Simulation summary

compound	space group	system	theory	remark	result
Ga4Al2N3As3	R3, rhombohedral	-	r²SCAN	-	formation enthalpy -0.4 eV atom⁻¹
VIr2	I4_1/amd, tetragonal	(101) surface, 11.2 Å film	vdW-DF2	-	vacuum work function 5.0 eV
CsIF	I4/mmm, tetragonal	-	HSE06	-	theoretical min. direct gap 2.988 eV
CsCd4P3	P4/mmm, tetragonal	-	DD-RSH-CAM	-	theoretical largest energy gap near the Fermi level 1.286 eV; theoretical gap between the highest occupied and lowest unoccupied levels 1.286 eV
HfTi4C5	I4/mmm, tetragonal	(110) surface, 8.7 Å film	optB88-vdW	-	electronic DOS in a window of about ±0.2 eV centered on the Fermi energy 0.169 states/eV per atom
Pt3Pd2Zn4	P-3m1, trigonal	(11-20) surface, 4.3 Å film	BLYP	-	electronic DOS in a window of about ±0.2 eV centered on the Fermi energy 0.390 states/eV per atom
Hf4ZnN2	P2_1/m, monoclinic	neutral Hf vacancy (3-fold site), 28-atom cell, from the pure elements	HSE06	doubtful: it includes the strain energy of another functional's geometry	formation energy 2.8 eV
Zr2NbRh	P4/mmm, tetragonal	Rh-site Pd, 1 in 8	PBEsol	-	ΔE_sub 0.1 eV
Sc3AsS	P2_1/m, monoclinic	-	PBEsol	-	volume per atom 20 Å3/atom
MgCdZn2Te4	R3m	(11-20) surface, 8.8 Å film	PBEsol	-	ionization energy 5.4 eV
cubic perovskite barium zirconate	-	Zr-site Zn, 1 in 8	LAK	doubtful: the moment doesn't fit the electron count, so bands are partly filled on this k-mesh	total spin magnetic moment of the cell 1.852 Bohr magnetons; maximum spin magnetic moment on a single atom 0.198 Bohr magnetons
BaGaAl	P3m1, trigonal	-	HSE06	-	electronic DOS in a window of about ±0.4 eV centered on the Fermi energy 0.488 states/eV per atom